Compound; Space group; Functional; Ga₄SnSb₂Te–Al₄SnSb₂Te mixing energy (I4̄2m endmembers as reference) [meV atom⁻¹]
AlGa₃Sb₂SnTe; Cm; PBEsol0+SOC; 1.336